DFT results

| compound | space group | functional | electron effective mass mn* (density of states) [mₑ] | Nc at 300 K [cm^-3] | energy separation between the two lowest conduction bands [eV] | effective mass of holes [mₑ] | density-of-states mass md* for holes [mₑ] | effective valence band density of states (300 K) [cm^-3] |
|---|---|---|---|---|---|---|---|---|
| Er2NCl3 | #12 | r2SCAN+rVV10 | 1.5 | 4.8e+19 | 1.45 | 2.4 | 8.0 | 5.6e+20 |